Simulation summary

SnBrCl in P21/c was studied in r2SCAN+rVV10, where its ρ equals 4.67 g cm⁻³ and its cohesive energy per atom equals 3.12 eV per atom.